rev-vdW-DF2 run on dissociation of Ta(NH)Cl₄* into TaNCl₄* and H* on N-terminated ε-TaN(101̄1) (remark: the barrier may be far too high, as the path may not begin at the reactant's lowest pose) finished: N-H distance in the transition state (breaking bond) = 1.39 Å, magnitude of the transition state's imaginary frequency (rigid slab) = 1436 cm-1, net Bader charge on the adsorbate in the transition state = -1.39 e, zero-point correction to the forward barrier = -0.10 eV
rev-vdW-DF2 run on splitting of surface-bound Mo(NH₂)Br into surface-bound Mo(NH)Br and one hydrogen adatom on the (001) face of beta-Mo₂N terminated by molybdenum and nitrogen finished: N-H distance in the transition state (breaking bond) = 1.43 Å, magnitude of the transition state's imaginary frequency (rigid slab) = 1336 cm-1, net Bader charge on the adsorbate in the transition state = -0.65 e, zero-point correction to the forward barrier = -0.21 eV
rev-vdW-DF2 run on reaction Ti(N(CH3)2)2(NH3)(Cp)* → Ti(N(CH3)2)2(NH2)(Cp)* + H* on N/Ti-terminated TiN(100) (remark: the barrier may be too low, as DFT didn't follow the whole path) finished: N-H distance in the transition state (breaking bond) = 1.39 Å, magnitude of the transition state's imaginary frequency (rigid slab) = 1249 cm-1, net Bader charge on the adsorbate in the transition state = -0.63 e, zero-point correction to the forward barrier = -0.17 eV
rev-vdW-DF2 run on reaction NH3* → NH2* + H* on Ru(0001) precovered with 2.9 tmm per nm², 1.02 nm² cell, tmm: trimethylenemethane finished: N-H distance in the transition state (breaking bond) = 1.56 Å, magnitude of the transition state's imaginary frequency (rigid slab) = 1066 cm-1, net Bader charge on the adsorbate in the transition state = -0.29 e, zero-point correction to the forward barrier = -0.26 eV
rev-vdW-DF2 run on dissociation of adsorbed NHNH into adsorbed NHN and H on Ir(211) finished: N-H distance in the transition state (breaking bond) = 1.37 Å, magnitude of the transition state's imaginary frequency (rigid slab) = 1261 cm-1, net Bader charge on the adsorbate in the transition state = -0.33 e, zero-point correction to the forward barrier = -0.21 eV